hexagonal SrMnO<sub>2</sub> (#186) | r2SCAN+U | ΔH<sub>f</sub>: -2.40 eV/atom